Calculated properties

r²SCAN+U predicts that Ca$_{3}$Fe$_{3}$SbSi$_{2}$O$_{14}$ [P321, trigonal] has a formation energy of -2.6 eV atom⁻¹.
DFT (r2SCAN) gives cubic barium metastannate a formation energy of -2.5 eV atom⁻¹.